Calculated properties

We ran PBEsol on RhIrO$_{4}$ (Pmn2$_{1}$, no. 31) (+1.5% uniaxial strain along [100]) and found that its longest distance from Rh to its first shell of neighbours is 1.994 Å and its mean transverse strain is -0.505 %.